{"formula": "WIrO4", "sg": "Cmmm", "xc": "DFT (PBEsol)", "remark": "without LO-TO splitting", "ω_max(Γ) [cm^-1]": 753}
{"formula": "zinc-blende CdTe", "sg": "F-43m", "case": "(110) surface, 4.6 Å film", "measured": "bulk CdTe (F-43m): band gap 1.5 eV (bulk)", "xc": "DFT (PBEsol)", "calculated band gap E_g [eV]": 1.98}
{"formula": "GaVC2", "sg": "R3m", "xc": "DFT (PBEsol)", "remark": "doubtful", "conduction-band effective mass [m_e]": 0.63}
{"formula": "Ag3In", "sg": "P-6m2", "xc": "DFT (PBE)", "remark": "doubtful", "N(E) within ~0.4 eV of E_F [states/eV per atom]": 0.306}
{"formula": "NbNiSi", "sg": "F-43m", "case": "Zr dopant on a Nb site (Zr_Nb), 1 in every 8 substituted", "xc": "DFT (PBE)", "cell parameter a [Å]": 5.688, "average distance from the dopant site to its 4 nearest neighbors [Å]": 2.506, "atomic volume change ΔΩ/Ω_0 [%]": 0.943}
{"formula": "FePTe3", "sg": "C2/m", "case": "sheet, 2 layers", "xc": "optB88-vdW", "remark": "doubtful: the average over energy may be far from the value at the Fermi level itself, and can even change the other way", "N(E) within ~0.2 eV of E_F [states/eV per atom]": 0.545}
{"formula": "Sn2GeSb6Te12", "case": "isolated sheet", "xc": "DFT (PBE)", "ionization energy [eV]": 4.93}
{"formula": "(010) ordered LiGaSe1.5S0.5 surface", "sg": "Cm", "case": "7.9 Å thin film", "xc": "DFT (PBEsol)", "ionization energy [eV]": 5.65}